formula	case	method	remark	reaction energy to form it from the gases HI, SiH₄ and H₂ [eV]	weakening of adsorption relative to the clean surface (positive if weaker) [eV]
SiHI2 adsorbed on Ru/Si-terminated CsCl-type RuSi(110) precovered with 16.5 Ru per nm²	0.97 nm² surface supercell	r2SCAN+rVV10//rev-vdW-DF2	the same calculation in rev-vdW-DF2 missed its lab check on clean surfaces; the program warned about an electronic state; an adsorbed state may be short-lived	-3.65	-0.01